DFT results

According to harmonic transition-state theory on rev-vdW-DF2, the surface reaction CH3N(CH3)CH2CNCH3_ads → CH3NCCH2_ads + N(CH3)2_ads on CoSi2(111), Si termination (remark: this method missed its lab check on barriers) has a log10 of the forward rate coefficient in s⁻¹ at 200 °C of 6.3, a log10 of the forward rate coefficient in s⁻¹ at 300 °C of 7.7, a log10 of the forward rate coefficient in s⁻¹ at 400 °C of 8.6 and a log10 of the reverse rate constant in s⁻¹ at 300 °C, per site at unit coverages of 3.3. According to DFT (r2SCAN), an O atom (bonded to 2 In and 1 Ga; 3.20 Å from the defect) at interstitial H (charge +1; as a hydroxyl; nearest metals In at 2.6 Å, Ga at 2.6 Å, In at 2.6 Å, Ga at 2.6 Å and In at 2.9 Å) in amorphous In-Ga-Zn oxide (In:Ga:Zn = 2:1:1) (remark: not checked against measurements; a learned potential made the glass; includes a lasting rearrangement of the glass; without the cell's charged background, about 0.2 eV higher per unit of positive charge; with the core hole its sign may differ) has an initial-state O 1s core-level binding energy shift relative to the O average in the defect-free film of -0.02 eV and an initial-state oxygen 1s core-electron binding energy minus that of the same atom without the defect of 0.06 eV.